Simulation summary

compound	space group	system	theory	remark	computed lowest direct bandgap [eV]
YbBr2(0 1 0)	Pnnm	6.8 Å thick layer	HSE06	4f levels left out	5.741
Al5P3AsSb	R3m	(11-20) surface, 6.0 Å film	r2SCAN	-	0.341